Calculated properties

Calculations on hexagonal SrPtZn [P63/mmc] with r²SCAN yield an a-axis length of 4.350 Å, a unit-cell edge length c of 8.654 Å, a mass per unit volume of 8.149 g/cm3, an average nearest-neighbor distance ⟨dNN⟩ of 2.780 Å and a minimum atomic pair distance r_min of 2.512 Å.
Calculations on Sn_Mo× in tetragonal MoSn5 [I4/mcm] (24-atom host supercell, Mo-rich regime) with GGA-PBEsol yield a formation energy E_f of 2.43 eV.
With GFN1-xTB (tight binding), we obtain for tetragonal ordered AlAs0.5P0.5 [P4/mmm] (remark: doubtful: the cell and its end members may not have kept one structure) an E_mix (ref. AlAs and AlP, both Fm-3m) of -42.95 meV per atom.
With r2SCAN+SOC, we obtain for Va_Ba× (next to 3 Ir and 3 Zn) in hexagonal Ba4IrCuZn2 [P-6m2] (periodic cell with 32 atoms) an electronic density of states near the Fermi level (within about 0.4 eV) of 0.684 states/eV per atom.
With GGA-PBEsol, we obtain for monoclinic HfZrSi4C6 [Cm] a bulk modulus B0 of 189 GPa.
Calculations on a trigonal TaMo5(10-10) slab [P-3m1] (3.9 Å thick film) with HSE yield an electronic density of states near the Fermi level (within about 0.2 eV) of 0.777 states/eV per atom.
Calculations on the (100) surface of Ca2ZnNAs [P21/m] (6.3 Å film) with GGA-PBEsol yield an E_vac − E_VBM of 2.36 eV.
Calculations on B substituting for Al (site 3 of 3) in In2Ga2Al3N7 [Cm] (1 in 6) with PET-OMat-S (machine-learned potential) yield a ΔE_sub of 2.61 eV.
Calculations on Y6RhZn [C2/m] with HSE yield an electronic density of states near the Fermi level (within about 0.4 eV) of 0.941 states/eV per atom.
Calculations on Va_Mo× (next to 6 C) in trigonal CrMo3C2N2 [P3m1] (periodic cell with 32 atoms) with r²SCAN yield an electronic density of states near the Fermi level (within about 0.4 eV) of 0.293 states/eV per atom.
Calculations on Pd3Ni [P63/mmc] with r²SCAN yield a largest single-site spin moment (m_max) of 1.048 Bohr magnetons.
With DD-PBE0, we obtain for CaV2O6 [C2/m] a calculated width of the largest electronic gap close to EF of 5.493 eV and a calculated gap between the highest occupied and lowest unoccupied levels of 5.493 eV.
Calculations on Va_Zn× (site 1 of 2) in tetragonal Zn3GaAl12 [P4/mmm] (32-atom supercell, referenced to the pure elements) with GGA-PBEsol yield a formation energy E_f of 0.65 eV.
Calculations on the (110) surface of Ca5RhPd4 [P4/mmm] (9.9 Å film) with r²SCAN yield an electronic density of states near the Fermi level (within about 0.2 eV) of 0.371 states/eV per atom.
With HSE, we obtain for Sn_S (site 2 of 3) in wurtzite-stannite Cu2CdSiS4 (1 in every 16 substituted) a calculated gap between the highest occupied and lowest unoccupied levels of 0.761 eV.
Calculations on a hexagonal V4ZnC2S(11-20) slab [P-6m2] (7.5 Å thick film) with GGA-PBEsol yield an electronic density of states near the Fermi level (within about 0.2 eV) of 0.886 states/eV per atom.
Calculations on an orthorhombic ZrPdIn2(001) slab [Cmcm] (3.5 Å thick film) with optB88-vdW yield an electronic density of states near the Fermi level (within about 0.2 eV) of 1.649 states/eV per atom.
Calculations on Mo_Hf in tetragonal Hf2NbPd9 [P4/mmm] (1 in every 4 substituted) with r²SCAN yield a ΔE_sub of 3.12 eV.
With LDA, we obtain for Va_Mo× (13-fold site) in trigonal Hf5Mo5Ge6 [P321] (periodic cell with 32 atoms) an electronic density of states near the Fermi level (within about 0.4 eV) of 0.660 states/eV per atom.
Calculations on trigonal NbWSi2C4 [P3m1] with GGA-PBEsol yield an electronic density of states near the Fermi level (within about 0.2 eV) of 0.352 states/eV per atom, a polycrystalline shear modulus in the Voigt-Reuss-Hill approximation of 54.17 GPa, an E_VRH of 150.3 GPa, a single-crystal elastic constant C11 of 366.1 GPa, a single-crystal elastic constant C12 of 125.1 GPa and a single-crystal elastic constant C13 of 140.9 GPa.
Calculations on Va_Pd× (9-fold site) in triclinic Pd3Se [P1] (periodic cell with 32 atoms) with HSE yield an electronic density of states near the Fermi level (within about 0.4 eV) of 0.325 states/eV per atom.
With HSE, we obtain for a tetragonal HfZr2Ga2(101) slab [P4/mbm] (11.5 Å thick film) a work function of 3.72 eV.
Calculations on Hf substituting for Zr (next to 6 Te) in a sheet of Zr2SeTe3 (1 in 12) with OFR2 yield a work function of 4.89 eV.
Calculations on the (100) surface of Pb4CdS5 [Immm] (4.1 Å film) with GGA-PBEsol (remark: doubtful: the cells may differ in a second way, such as a distortion that only some of them made, so their differences needn't come from the stated change) yield a calculated electronic band gap of 1.75 eV.
With MACE-MPA-0 (machine-learned potential), we obtain for an orthorhombic Sc3Se2S(001) slab [Immm] (17.1 Å thick film) a γ_surf of 0.59 J m⁻².
Calculations on tetragonal TaRu3Al2 [P4/mmm] with PET-MAD-S 1.6 (machine-learned potential) yield a polycrystalline shear modulus in the Voigt-Reuss-Hill approximation of 119.3 GPa, an E_VRH of 300.5 GPa, a single-crystal elastic constant C11 of 388.7 GPa, a single-crystal elastic constant C12 of 132.6 GPa, a single-crystal elastic constant C13 of 106.4 GPa and a single-crystal elastic constant C33 of 400.4 GPa.
With r²SCAN, we obtain for tetragonal MnAl [P4/mmm] a net spin moment of 1.27 μB/atom.
Calculations on rhombohedral Sr2Ca2MgIn3 [R3m] with PET-OMat-S (machine-learned potential) yield a formation energy from the elements of -0.37 eV atom⁻¹.
With HSE06+D3(BJ), we obtain for Va_S× (site 4 of 6) in triclinic Hf3Zr2S6Te4 [P1] (30-atom supercell, referenced to the pure elements) (remark: doubtful: it includes the strain energy of another functional's geometry) a formation energy E_f of 4.52 eV.
With MACE-MPA-0 (machine-learned potential), we obtain for a monoclinic SrAuSbTe3(010) slab [P21/m] (11.0 Å thick film) a γ_surf of 0.31 J m⁻².
Calculations on an orthorhombic V3C(100) slab [Pmmn] (10.4 Å thick film) with GGA-PBEsol yield an electronic density of states near the Fermi level (within about 0.2 eV) of 1.128 states/eV per atom.
Calculations on Au5Zn2 [C2/c] with GGA-PBEsol yield a bulk modulus B0 of 153 GPa.